compound, space group, case, theory, remark, result
TiC, Fm-3m, "H trapped at a vacancy of C, H next to 6 Ti", DFT (r2SCAN), not checked against measurements, "binding energy of interstitial H to the vacancy (positive if they attract, without zero-point energy) 1.94 eV; binding energy of interstitial H to the vacancy (positive if they attract, with zero-point energy) 2.09 eV"
clean Ru(0001), -, "Ru atom (bonded to 10 C) of intact adsorbed Ru(EtCp)2, θ = 0.99 nm⁻²", r2SCAN+rVV10, "at best metastable, as a reacted form is lower", shortest bond length Ru-C 2.16 Å; longest bond length Ru-C 2.23 Å; height above the adsorbate-free surface's top heavy atom 4.1 Å
reaction MoO2Cl2(g) + 3/8 (CH3)2NNH2(g) → Mo(s) + 3/4 CO2(g) + 3/8 N2(g) + 2 HCl(g) + 1/2 H2O(g), -, -, optB88-vdW//rev-vdW-DF2, "this method missed its lab check, putting depositions too far uphill", electronic reaction energy 1.56 eV; reaction free energy with each gas at 1 bar (200 °C) -0.04 eV; reaction free energy with each gas at 1 bar (300 °C) -0.33 eV; reaction free energy with each gas at 1 bar (400 °C) -0.62 eV
adsorbed SiH2Cl2 on hydroxylated hexagonal-phase La2O3(0001) with a hydroxyl density of 10.0 OH nm⁻², -, associative (non-dissociative) adsorption at 0.83 nm⁻², r2SCAN+rVV10, "partly dissociated, with a bond stretched by over 18%; one of several forms of this termination; the surface is metastable, as it has a lower form; at best metastable, as a reacted form is lower in r2SCAN+rVV10; a bond of the surface opens", "shortest bond from adsorbate Cl to surface La 3.08 Å; shortest bond from adsorbate Si to surface O 1.64 Å; shortest hydrogen bond (O-H···Cl, from the surface's H to the acceptor) 2.37 Å; largest change in Si-Cl bond length on adsorption 0.413 Å; largest change in Si-H bond length on adsorption -0.005 Å"